First-principles data

Formula & Space group & Case & Theory & Remark & Result & measured \\
\hline
TaWTi$_{2}$Si$_{4}$ & Pmm2 & - & PBEsol & - & average volume per atom 14.8 A^3/atom & - \\
CaLaPt$_{4}$ & F-43m & - & PBEsol & - & polarization-averaged intraband plasma energy 4.438 eV; direction-averaged resistivity scaling figure of merit (ρ$_{0λ}$) 11.31 10⁻¹⁶ Ω m²; Voigt-Reuss-Hill Poisson ratio ν$_{VRH}$ 0.315; v$_{L}$ (polycrystal) 4.203 km s⁻¹; polycrystalline transverse sound velocity 2.186 km s⁻¹; θ$_{D}$^el 273.6 K & - \\
CdZn$_{4}$Se$_{2}$Te$_{3}$ & R3m & +1% uniaxial strain along [1-100] & HISS+SOC & - & average volume per atom 27.4 A^3/atom & - \\
TiMo$_{2}$RuN$_{4}$ & P-3m1 & - & PBEsol & without LO-TO splitting & top zone-centre optical mode 577 cm^-1 & - \\
Hf$_{2}$Si & I4/mcm & - & r2SCAN+SOC & - & heat of formation -0.79 eV per atom & formation enthalpy -190 kJ/mol (298 K) \\
NiCu3Al2 & Cmmm & - & HSE06 & - & heat of formation -0.28 eV per atom & - \\
VMnGa & I4mm & +1.5% uniaxial strain along [001] & PET-OMat-S (machine-learned potential) & - & lowest zone-centre optic mode frequency (negative when imaginary) 180.5 cm^-1 & - \\
TaCr & Pm-3m & - & HSE06 & - & near-Fermi-level density of states (DOS, window half-width ≈ 0.2 eV) 0.710 states/eV per atom; mean carrier speed at the Fermi energy 7.165 10⁵ m/s & - \\